First-principles data

Calculations on HfTi3Si4 [Pmn21] (-1% equibiaxial strain in (001)) with PET-MAD-S 1.6 (machine-learned potential) yield a strain energy per atom of 2.960 meV atom⁻¹ and a mean in-plane normal stress in the tension-positive convention of -3.143 GPa.
With vdW-DF-cx, we obtain for MgHgSe2 [P3m1] (-2.25% strain along the [1-100] axis, no transverse cell relaxation) a strain energy per atom of 2.759 meV atom⁻¹ and a uniaxial stress (tension positive) of -1.456 GPa.
Calculations on InGa5N6 [Cm] (+4.5% biaxial strain parallel to (001), zero out-of-plane strain) with GFN1-xTB (tight binding) yield a strain energy per atom of 33.85 meV atom⁻¹ and a mean in-plane normal stress in the tension-positive convention of 8.017 GPa.
With MEAM (force field), we obtain for Fe3CoNi8 [Pmmm] (-2.4% biaxial strain in the (001) plane) a strain energy per atom of 12.48 meV atom⁻¹ and a mean in-plane normal stress in the tension-positive convention of -7.675 GPa.
With GGA-PBEsol, we obtain for In3Ga3N4Sb2 [Cm] (-1.5% equibiaxial strain in (100)) (remark: doubtful) a strain energy per atom of 3.522 meV atom⁻¹.
With rigid-ion Morse (force field), we obtain for t-zirconia (+2% equibiaxial strain in (110)) (remark: doubtful) a strain energy per atom of 19.66 meV atom⁻¹ and a mean in-plane normal stress in the tension-positive convention of 13.80 GPa.
With PET-OMat-S (machine-learned potential), we obtain for TiTa8AlC6 [P-6m2] (-1% axial strain in the [11-20] direction) a strain energy per atom of 1.338 meV atom⁻¹ and a uniaxial stress (tension positive) of -3.375 GPa.
Calculations on CdSn4S5 [I4/mmm] (+0.75% equibiaxial strain in (001)) with vdW-DF-C09 yield a strain energy per atom of 1.183 meV atom⁻¹ and a mean in-plane normal stress in the tension-positive convention of 1.069 GPa.